Simulation summary

PET-OMat-S+D3(BJ) (machine-learned potential) predicts that Cs2InBr2Cl3 in No. 42 has a polycrystalline shear wave velocity of 0.991 km s⁻¹ and an elastic Debye temperature θ_D of 98.47 K.
r2SCAN predicts that MnCo2Al3 in No. 123 (remark: doubtful) has a polycrystalline shear wave velocity of 4.165 km s⁻¹ and an elastic Debye temperature θ_D of 596.1 K.
MACE-MPA-0 (machine-learned potential) gives La2Y3Bi4Sb in No. 44 a polycrystalline shear wave velocity of 1.960 km s⁻¹ and an elastic Debye temperature θ_D of 200.9 K.
PBEsol gives Sr3SeTe2 in No. 71 a polycrystalline shear wave velocity of 2.213 km s⁻¹ and an elastic Debye temperature θ_D of 225.8 K.
PBEsol gives Ag2Au2Sn in Cm a polycrystalline shear wave velocity of 1.349 km s⁻¹ and an elastic Debye temperature θ_D of 173.8 K.
PBEsol gives Ti5Co4Al in P4/mmm a polycrystalline shear wave velocity of 2.933 km s⁻¹ and an elastic Debye temperature θ_D of 413.5 K.
PBEsol predicts that Ta2Mn3Si in No. 194 has a polycrystalline shear wave velocity of 3.224 km s⁻¹ and an elastic Debye temperature θ_D of 456.2 K.
MACE-MPA-0 (machine-learned potential) predicts that Al5P4Sb in Imm2 has a polycrystalline shear wave velocity of 3.764 km s⁻¹ and an elastic Debye temperature θ_D of 445.3 K.